Computed values

Pd_6 on unpassivated Si(100) p(2×2) (buckled-dimer reconstruction), lowest-energy 3D or upright configuration by r2SCAN+rVV10 → shortest Pd-Pd distance within the cluster 2.68 Å, shortest distance to a surface Si atom 2.26 Å, net Bader charge on the cluster -2.68 e, net Hirshfeld spin moment on the cluster 0.0 μB, adhesion energy against the free cluster frozen in this shape (positive if bound) 17.86 eV
hydroxylated bixbyite Y2O3(111), with 3.1 bridging OH per nm², In atom (in C2H6In; bonded to 2 C, and to 2 O of the surface) of the adsorbed product of the step O-H* + InMe3 → O-InMe2* + CH4, coverage 0.52 per nm² by r2SCAN ΔSCF on r2SCAN+rVV10 geometries (remark: not checked against measurements; the product may have lower forms) → core-level In 3d5/2 binding-energy shift (relative to In bonded to 3 C in gaseous InMe3) -2.09 eV, initial-state part of the In 3d5/2 shift (relative to In bonded to 3 C in gaseous InMe3) -0.90 eV, final-state (screening) part of the In 3d5/2 shift (relative to In bonded to 3 C in gaseous InMe3) -1.19 eV